ZrC in Fm-3m, Na in solid solution, rich limits from the elemental reference phases or the onset of spontaneous vacancy formation, neglecting secondary compound phases | PBEsol on r2SCAN geometries (remark: not checked against measurements) | Zr-rich equilibrium activation enthalpy of interstitial diffusion, with its most stable site as the zero of energy: 2.74 eV | C-rich equilibrium activation enthalpy of interstitial diffusion, with its most stable site as the zero of energy: 3.71 eV
Ti$_{5}$Si$_{3}$ in P6$_{3}$/mcm, Cd in solid solution, rich limits from the elemental reference phases or the onset of spontaneous vacancy formation, neglecting secondary compound phases | optB86b-vdW on r2SCAN geometries (remark: not checked against measurements; this route is in doubt) | Ti-rich equilibrium activation enthalpy of interstitial diffusion, with its most stable site as the zero of energy: 2.66 eV | Si-rich equilibrium activation enthalpy of interstitial diffusion, with its most stable site as the zero of energy: 2.86 eV
TiSi2 in Fddd, dissolved Sb, rich limits set by the pure elements or spontaneous vacancies, ignoring other compounds | r2SCAN (remark: not checked against measurements) | Ti-rich equilibrium activation enthalpy of interstitial diffusion, with its most stable site as the zero of energy: 5.14 eV | Si-rich equilibrium activation enthalpy of interstitial diffusion, with its most stable site as the zero of energy: 4.35 eV
IrSi in Pnma, Mn in solid solution, rich limits from the elemental reference phases or the onset of spontaneous vacancy formation, neglecting secondary compound phases | PBEsol on r2SCAN geometries (remark: not checked against measurements) | Ir-rich equilibrium activation enthalpy of interstitial diffusion, with its most stable site as the zero of energy: 2.81 eV | Si-rich equilibrium activation enthalpy of interstitial diffusion, with its most stable site as the zero of energy: 4.27 eV